First-principles data

crystal  theory  Al-H bond length in the transition state (breaking bond) [Å]  imaginary frequency of the transition state (magnitude, rigid slab) [1/cm]  net QTAIM charge on the adsorbate in the transition state [e]  zero-point vibrational energy correction to the forward reaction barrier [eV]
reaction AlH* → Al* + H* on Al-terminated γ-TiAl(110)  rev-vdW-DF2  1.88  594  -0.76  -0.05
the reaction AlHI2* → AlI2* + H* on Al-terminated Al3Ti(110)  rev-vdW-DF2  2.86  478  -1.41  -0.07
the reaction AlH2Br* → AlHBr* + H* on Al-terminated Al3Ta(110)  rev-vdW-DF2  2.53  75  -1.14  -0.06